Calculated properties

We ran SevenNet-l3i5+D3(BJ) (machine-learned potential) on LiBiO₂ [R3̄m, rhombohedral] (remark: doubtful: the cell is unstable against strain in DFT) and found that its B0 is 82 GPa.
We ran rigid-ion Morse (force field) on cubic SrSnO3 [Pm-3m] and found that its B0 is 155 GPa.
When Ag₂Y [Fd3̄m, cubic] is calculated with LDA, the B0 is 99 GPa.
We ran PBE on YSc4N5 [R-3m] and found that its B0 is 188 GPa.
When Ga2Al3BAs6 [P3m1] is calculated with PET-OMAD-S (machine-learned potential), the B0 is 74 GPa.
When Ga₄Al₂P₃As₃ [P3m1, trigonal] (on the lattice of In4Al2P3As3) is calculated with SevenNet-l3i5 (machine-learned potential), the B0 is 31 GPa.
When CdHgSSe [Pmm2, orthorhombic] is calculated with r2SCAN+rVV10, the B0 is 58 GPa.
We ran PET-OMat-S (machine-learned potential) on Li2Al4PtNi [R-3m] and found that its B0 is 112 GPa.
When ZrHg₃ [Pm3̄m, cubic] is calculated with r2SCAN+rVV10, the B0 is 100 GPa.
We ran r2SCAN on VTaC₂ [P4/mmm, tetragonal] and found that its B0 is 323 GPa.
When Pt₃CoSi₄ [Pm, monoclinic] is calculated with PET-OMat-S (machine-learned potential), the B0 is 181 GPa.
When LaTaCoAu [Amm2, orthorhombic] is calculated with MACE-MPA-0 (machine-learned potential), the B0 is 86 GPa.